| Formula | Case | Functional | Remark | Result |
|---|---|---|---|---|
| m-hafnium oxide | Fe substitutional on Hf, charge -2, spin 2, about C1 symmetry, nucleus: O with 3 Hf at 2.08 to 2.19 Å and 1 Fe at 2.31 Å, 2.31 Å from the atom with the most spin | HSE06 | - | ¹⁷O hyperfine coupling (A_xx + A_yy + A_zz)/3 -6.56 MHz; anisotropic part b of the ¹⁷O hyperfine interaction (A∥ = a_iso + 2b) -1.68 MHz; ¹⁷O C_Q 0.47 MHz; quadrupolar asymmetry parameter η_Q 0.44; local spin population from Voronoi analysis 0.028 electrons; s-orbital spin population in the atom's PAW sphere 0.003 electrons |
| alpha-quartz silica | Au substitutional on Si, charge 0, spin 1/2, about C1 symmetry, nucleus: O with 1 Si at 1.65 Å and 1 Au at 1.88 Å, with the most spin | r2SCAN on HSE06 geometries | in a test radical the isotropic part was over 25% off the all-electron value | ¹⁷O hyperfine coupling (A_xx + A_yy + A_zz)/3 -32.7 MHz; anisotropic part b of the ¹⁷O hyperfine interaction (A∥ = a_iso + 2b) -53.6 MHz |